Calculated properties

Crystal; Symmetry; Case; Theory; Remark; Result
Ba3 O8 Ru2; R-3m, no. 166; -; r²SCAN; -; calculated electronic band gap 0.00 eV
Hf4 Ni3 P8; P-4m2, no. 115; -; rMS-RPBEl; -; electronic DOS in a window of about ±0.4 eV centered on the Fermi energy 0.387 states/eV per atom
MnPbTeO6; P312; (11-20) surface, 5.1 Å film; HLE16; not the ground state; magnetic moment 0.33 μB/atom
Nb2 Ni1(100); I4/mcm, no. 140; d_slab = 12.3 Å; GGA-PBEsol; -; calculated electronic band gap 0.00 eV
Br6 Mn2 Pb1; C2/m, no. 12; freestanding sheet, 2 ML; r2SCAN+D3(BJ); -; magnetic moment 1.11 μB/atom
Ga1 In1 S2 Se1; Cmc2_1, no. 36; freestanding sheet, 2 ML; DFT-LDA; -; cleaving energy 0.18 J/m²
ordered RbKCdSn0.5Si0.5; Amm2, no. 38; -; GGA-PBEsol; doubtful: the gap is so narrow that the bands may be crossed or inverted; calculated electronic band gap 0.12 eV
ordered In0.5Ga0.5S(010); C2/c, no. 15; d_slab = 11.9 Å; HISS; doubtful: it includes the strain energy of another functional's geometry; surface energy γ 0.25 J/m²
BiTaO4; P-1; Ge substituting for Ta (site 1 of 2), 1 in 4; SevenNet-l3i5 (machine-learned potential); -; ΔE_sub 5.92 eV
hexagonal WC; P-6m2; La substituting for W, 1 in 18; HSE; -; ΔE_sub 7.92 eV
Hf2Co5B4; Fmmm; -; r²SCAN; -; electronic DOS in a window of about ±0.4 eV centered on the Fermi energy 0.477 states/eV per atom
C4 Sc2 Zr3; C2/m, no. 12; point defect Hf_Zr (6-fold site), substitution level 1/9; r²SCAN; -; electronic DOS in a window of about ±0.4 eV centered on the Fermi energy 0.354 states/eV per atom
Cl5 Co1 La4; C2/m, no. 12; neutral point defect V_Cl (site 1 of 3), 30-atom supercell, referenced to the pure elements; optPBE-vdW; doubtful: it includes the strain energy of another functional's geometry; formation enthalpy 4.42 eV
Co1 La1 Pd1 Sb2(110); P4/nmm, no. 129; d_slab = 9.0 Å; HSE; -; electron work function 4.23 eV
La1 Mg2 Pt2; Fmmm, no. 69; -; SCAN+rVV10; -; electronic DOS in a window of about ±0.4 eV centered on the Fermi energy 0.459 states/eV per atom
Cu1 Mg5 O6; C2/m, no. 12; point defect Ag_Cu, substitution level 1/4; PBEsol+SOC; doubtful: a missing or small moment may come from starting with too little spin, or none; total spin magnetic moment of the cell 2.07 μB